Crystal & Space group & Theory & Energy above competing phases [meV/atom] & States at Fermi level [per eV per atom] \\
\hline
cubic AlIr2Mg & Fm-3m, no. 225 & DFT (r2SCAN) & -2 & 0.23 \\